Computed values

LAK on r2SCAN geometries run on low-density a-InGaZnO4 model with ρ = 4.75 g·cm⁻³, In atom (bonded to 5 O; 3.79 Å from the defect) at an O vacancy holding two H (charge 0; as two H on metals; the missing O was bonded to 2 In, 1 Ga and 1 Zn; nearest metals Zn at 2.0 Å, Ga at 2.4 Å, In at 2.5 Å, In at 2.5 Å and Ga at 3.3 Å) (remark: such values missed their lab check, which had only other elements; a learned potential made the glass) finished: nuclear quadrupole interaction constant C_Q(¹¹⁵In) = 333 MHz
LAK on r2SCAN geometries run on amorphous oxide with a metal composition of In:Ga:Zn = 2:1:1, In atom (bonded to 6 O at 2.08 to 2.24 Å), defect-free, quenched sample 1 (remark: such values missed their lab check, which had only other elements; a learned potential made the glass) finished: nuclear quadrupole interaction constant C_Q(¹¹⁵In) = 201 MHz